Task: estimate the HSE06 ΔSCF on r²SCAN geometries result for an In atom (with a share of the trapped electrons; neighbours O at 2.13, 2.23, 2.38 and 2.46 Å; nearest metal Ga at 3.14 Å; 3.99 Å from the defect) at interstitial H (charge -1; as a hydroxyl; nearest metals Zn at 2.4 Å, Ga at 2.5 Å, In at 2.6 Å, In at 2.7 Å and Zn at 3.0 Å) in amorphous InGaZnO4 quenched at 3 K/ps (remark: not checked against measurements; a learned potential made the glass; it may ionize in a larger cell; metals trap two of the electrons, and in HSE06 such forms are almost never as stable as charge +1; includes a lasting rearrangement of the glass; without the cell's charged background, about 0.2 eV higher per unit of positive charge).
Answer: In 3d chemical shift in binding energy, referenced to the average of all In sites in the defect-free film -0.93 eV

Task: estimate the DD-r²SCAN result for W_{Hf} in m-hafnium oxide (spin magnetic moments of 2 and 3 μB in charge states 0 and -1, respectively) (remark: such values missed their lab check).
Answer: vertical optical transition energy for electron ionization at q = -1 2.72 eV

Task: estimate the transition-state theory on ωB97M-V//r²SCAN+rVV10 result for the reaction [C4H9O3P]H* + HfCp(NMe2)3 → [C4H9O3P]Hf(C5H5)(NMe2)2* + HNMe2 (HfCp(NMe2)3 = (cyclopentadienyl)tris(dimethylamido)hafnium) at a full inhibitor layer of butylphosphonic acid (bound by BuPO3H2 + OH* → PC4H10O3* + H2O; 3.4 per nm²) on a-SiO2 slab with 4.1 surface OH per nm² (1.45 nm² supercell, gas pressure 10 Pa) (remark: not checked against measurements; from a constrained structure, not a true saddle; one patch of a glass that a learned potential made; the slab has a lower form; the top may be a constrained point on the way into the layer; with estimated vibrations).
Answer: lg(r_net / s⁻¹) per site, competing pathways excluded, T = 150 °C -0.2, lg(r_net / s⁻¹) per site, competing pathways excluded, T = 250 °C -1.1 and lg(r_net / s⁻¹) per site, competing pathways excluded, T = 350 °C -1.7